Simulation summary

An N atom (in C8H23HfN4; bonded to 2 C and Hf; N-C 1.45 Å, N-Hf 2.03 Å) of reacted Hf(NMe2)4 (split into C8H23HfN4 (on C) and H (on C)) on clean diamond(100)-(2×1) surface with symmetric dimers (areal coverage of 0.99 per square nanometer) was studied in HSE06 ΔSCF on r²SCAN+rVV10 geometries (remark: not checked against measurements; other products may be lower), where its N 1s XPS peak shift in binding energy, with N bonded to 2 C and one Hf in vapor-phase Hf(NMe2)4 set to zero equals 0.31 eV.

F_O in amorphous In-Ga-Zn-O (In:Ga:Zn = 1:3:2) (O site, original bond lengths 1.89 Å (Ga) and 1.99, 1.99, 2.00 Å (Zn)) was studied in HSE06 (relaxed in HSE06) (remark: a learned potential made the glass; not checked against measurements; one site in one model), where its Fermi level, counted upwards from the conduction band minimum, at which the ion takes two electrons and parts into a neutral O vacancy and a distant ion (charge +1) equals 0.59 eV.

Within HSE06, the Ti interstitial in Si-I (charge 0, spin 1, about C3v symmetry, nucleus: Si with 4 Si at 2.33 to 2.44 Å and 1 Ti at 2.43 Å, 2.43 Å from the atom with the most spin) (remark: the ground state is unsure; the isotropic part lacks core polarization) is found to have an isotropic hyperfine interaction with the ²⁹Si nucleus of 39.9 MHz and an A_dip(²⁹Si) (A∥ = A_iso + 2A_dip) of -0.87 MHz.

The Mg–N complex (Mg_In–N_O) in bixbyite In2O3 [#206] (charge +1, spin 1/2, on the In site with 6 O at a mean 2.19 Å, about C1 symmetry, nucleus: Mg with 5 O at 2.02 to 2.12 Å and 1 N at 2.34 Å, part of the defect, 2.34 Å from the atom with the most spin) was studied in r²SCAN on HSE06 geometries, where its CQ(²⁵Mg) equals 11.2 MHz and its Voronoi spin population of the atom equals 0.011 electrons.

N-on-O substitutional defect near the amorphous Al2O3/amorphous InGa3Zn2O8 heterointerface (within non-crystalline InGa3Zn2O8, 6.3 Å from interface no. 1) was studied in r2SCAN (remark: one site in one model; the glass itself may hold the carrier; includes a wider rearrangement of the stack; an unsure charge correction; the same calculation in HSE06 missed its lab check), where its +5/+4 CTL referenced to the VBM of amorphous InGa3Zn2O8 equals 0.97 eV.

one Nb atom on free-standing monolayer 1H-MoS2 with Nb in place of one Mo was studied in RPBE on r²SCAN+rVV10 geometries (remark: the same calculation in r2SCAN+rVV10 missed its lab check), where its transition-state energy relative to the isolated atom, for passage through the sheet equals -0.68 eV and its saddle-point energy for permeation through the sheet, relative to an adatom on the pristine sheet equals 1.48 eV.

Within PBE0-D3(BJ)/SMD//B3LYP-D4, F⁻-induced Ge-Ge bond breaking in GeH2(GeH3)-GeH3 (a germanium cluster model) in water (no further explicit waters, etchant at 1 mol/L, direct path with no adduct) (remark: this method missed its lab check; with so few waters the separated reactants lie too high, so the etchant seems too reactive) is found to have a free energy of the pre-reaction complex with respect to the isolated reactants at 25 °C of 17.2 kJ/mol and a free energy of the product complex with respect to the isolated reactants at 25 °C of 60.6 kJ/mol.

A C atom (bonded to 2 H, O and C; one of 3 alike) of intact adsorbed (3-aminopropyl)triethoxysilane on amorphous SiO2 surface with F at an areal density of 4.1 atoms/nm² (areal coverage of 0.69 per square nanometer) was studied in r²SCAN+rVV10 (remark: one small patch, and a learned potential made the glass; the surface is metastable, as it has a lower form), where its smallest bonded C–H distance equals 1.09 Å, its longest C-H bond distance equals 1.10 Å, its bonded C–O distance equals 1.44 Å, its C-C bond distance equals 1.51 Å and its vertical offset Δz from the highest non-H atom of the pre-adsorption surface equals 2.3 Å.

An O atom (bonded to 3 Ga at 1.85 to 2.04 Å) in a-Ga-Zn-O (cation ratio Ga:Zn = 1:1) (no defects, quench #7) was studied in r2SCAN (remark: such values missed their lab check; a learned potential made the glass), where its ¹⁷O QCC (C_Q) equals 3.36 MHz and its EFG asymmetry parameter η equals 0.23.

An F atom (bonded to C; F-C 1.34 Å; one of 3 alike) of intact adsorbed hexafluoroacetylacetone (enol) on uncovered (0001) face of ruthenium (areal coverage of 0.99 per square nanometer) was studied in PBEsol ΔSCF on r²SCAN+rVV10 geometries (remark: not checked against measurements), where its core-level F 1s binding-energy shift (relative to F bonded to C in gaseous Hhfac, a mean over 3 such atoms, after adding the adsorbate-free surface's work function) equals -1.84 eV.

Cu diffusion along the coincidence interface of Ru(0001) with Ta-terminated WC-type TaN(0001) (16:13 surface unit cells, twist angle 13.9°, in-plane strain in TaN of 2.2% and 2.2%) was studied in RPBE (remark: the same calculation in r2SCAN missed its lab check; an idealized interface; metastable, as the host can rebuild around the defect), where its Q ∥ [2-1-10] (incl. any defect formation) equals 3.59 eV, its Q ∥ [01-10] (incl. any defect formation) equals 3.59 eV, its activation energy difference relative to bulk diffusion, along the easiest direction equals -0.85 eV and its ΔQ + E_seg for the direction of lowest activation energy, with ΔQ = Qgb − Q_bulk equals -1.49 eV.

An ordered monolayer of the carboxylic acid C8H8O2 (R-COOH → RCOO* + ½ H2, R = benzyl) on clean Ag(111) single-crystal surface (surface density 4.63 molecules per nm², 2 in each cell) was studied in BEEF-vdW on rev-vdW-DF2 geometries (remark: this kind of calculation missed its lab check; such changes were mostly too negative), where its work function change upon coating equals 0.04 eV.

Within r²SCAN+rVV10, the band of the bend of CH bonded to two C and Ru (mixed with the C-C stretch of CH bonded to two C and Ru; C-C stretch of CH2 bonded to two C; the highest in wavenumber of 6 such; one mode per cell) at the reacting site after the step Ru(EtCp)2 → C14H17Ru* + H* (Ru(EtCp)2 dissociates at a C-H bond of an ethyl's CH3) on Ir(111), with a quarter layer of O in fcc hollows (2×2) (1.0 nm² cell) (remark: such values missed their lab check in r2SCAN+rVV10; the product may have lower forms) is found to have a harmonic vibrational wavenumber ν̃ of 1477 1/cm and a harmonic frequency ω of the deuterated analog (D for H) of 1434 1/cm.

The La–Si complex (La_Hf–Si_Hf) in HfSiO4 [#141] (charge -2, spin 1/2, about C1 symmetry, nucleus: O with 2 Si at 1.64 to 1.71 Å and 1 La at 2.46 Å, 1.71 Å from the atom with the most spin) was studied in r²SCAN on HSE06 geometries, where its oxygen-17 quadrupole coupling constant (QCC) equals -5.89 MHz and its Voronoi spin population of the atom equals 0.036 electrons.

the reaction AlCl3* → AlCl2* + Cl* on Al-terminated γ-TiAl(110) precovered with 6.6 I per nm² (periodic surface cell of 1.37 square nanometres) was studied in harmonic transition-state theory on rev-vdW-DF2 (remark: this method missed its lab check on clean surfaces' barriers; the surface itself rearranges; the barrier may be far too high, as the path may not begin at the reactant's lowest pose; may include a further rebuilding of the surface; may be too fast, as any rise to the separated fragments isn't counted), where its log10(k1/s⁻¹), forward step, T = 200 °C equals 2.4, its log10(k1/s⁻¹), forward step, T = 300 °C equals 4.0 and its log10(k1/s⁻¹), forward step, T = 400 °C equals 5.2.

Within ωB97X-D3(BJ), a gas-phase ligand-exchange intermediate (reactants Sn(CH3)Cl + Al(CH3)3, products Sn(CH3)2 + Al(CH3)2Cl) (spin multiplicity 1, containing both the breaking and the forming bonds) is found to have a ΔS with respect to the free reactants at 298 K and 1 bar of -180.6 J/(mol K) and an overall charge on the first reactant's atoms by Hirshfeld (stockholder) partitioning of 0.05 e.

An Al atom (bonded to 4 O at 1.75 to 1.84 Å; 1.9 Å from the defect's centre; 0.9 Å into the amorphous Al2O3 from the interface) at an O vacancy (charge 0; 0.1 Å into the amorphous Al2O3 from the interface) in a stack of bixbyite In2O3(001) capped with amorphous Al2O3 was studied in HSE06 (remark: one small model of the interface; includes a wider rearrangement of the stack), where its q_IAO(Al) in the ground state equals 1.33 e.

A substrate-free layer, 4.09 nm thick, parallel to the (110) plane of WSi2 [#139] (thickness of 18 atomic planes) was studied in PBEsol on rescaled r²SCAN geometries (remark: this method missed its lab check on elements' work functions), where its work function equals 4.37 eV.

Within r²SCAN+rVV10, layered hexagonal (held flat) AlN with Ca on 8.33% of the cation sites and Ti on 8.33% of the cation sites (clamped to the wurtzite phase's (0001) plane at 0% biaxial strain, one quasi-random Al40Ca4Ti4N48 cell) (remark: not checked against measurements) is found to have a cell length a of 3.180 Å and a lattice constant c of 4.472 Å.

Within HSE06, a vanadium atom occupying a Si lattice site in 4H-SiC (4H polytype, charge -1, spin 1, on the quasi-cubic site of Si, about C3v symmetry, nucleus: Si with 4 C at 1.85 to 1.91 Å, 3.05 Å from the atom with the most spin, mean of 3 alike) is found to have a Voronoi spin population of the atom of 0.007 electrons, a net s-electron spin within the atom's projector augmented-wave sphere of 0.004 electrons and a PAW-sphere p spin population of the atom of 0.003 electrons.

The ligand transfer F* + CH3COOH → CH3COO* + HF, which hands CH3COO to a top Zr atom (originally bonded to 6 F) on β-ZrF4(100) (1.54 nm² cell) was studied in transition-state theory on r²SCAN+rVV10 (remark: this method missed its lab check on barriers; a lower path may exist; the products lie above the transition state), where its lg(k/s⁻¹) at 150 °C, reactant already adsorbed equals 0.0, its lg(k/s⁻¹) at 250 °C, reactant already adsorbed equals 2.4 and its lg(k/s⁻¹) at 350 °C, reactant already adsorbed equals 4.1.

Within rev-vdW-DF2, atomic Zr adsorbed on Al-terminated D023-ZrAl3(110) (remark: this method missed its lab check) is found to have a formation energy, Zr(s) reference of 0.55 eV.

Within HSE06, the Al–Y complex (Al_Zr–Y_Zr) in HfZrO4 [#7] (polar orthorhombic phase, Hf and Zr in alternate (001) planes, charge -1, spin 1/2, about C1 symmetry, nucleus: Zr with 7 O at 2.06 to 2.25 Å, 3.6 Å from the atom with the most spin) (remark: this charge is never the stable one) is found to have a ⁹¹Zr quadrupole coupling constant CQ of -16.7 MHz, an EFG asymmetry parameter η of 0.49, a Voronoi spin population of the atom of -0.001 electrons, a net s-electron spin within the atom's projector augmented-wave sphere of -0.001 electrons and a Nd↑ − Nd↓ in the atom's PAW sphere of -0.001 electrons.

Within rev-vdW-DF2, SiH3CH3* → SiH2CH3* + H* on tetragonal MoSi2(112), Si-terminated, 2.4 (CH3)3CN nm⁻² precoverage (periodic surface cell of 1.65 square nanometres) is found to have a Si–H distance in the transition state, breaking bond of 1.73 Å, an absolute value of the transition-state imaginary frequency, frozen slab of 566 1/cm, a q_Bader(ads) at the TS of -0.27 e and a ZPE difference between transition state and initial state of -0.09 eV.